Calculated properties

Compound  Space group  System  Functional  a-axis lattice constant [Å]  Average distance from the dopant site to its 4 nearest neighbors [Å]  per-atom volume change ΔV/V$_{0}$ [%]
AuTi$_{3}$H$_{3}$  Pm-3n, #223  $\mathrm{W_{Ti}}$, substituted fraction x = 1/12  r²SCAN  5.265  1.823  -0.208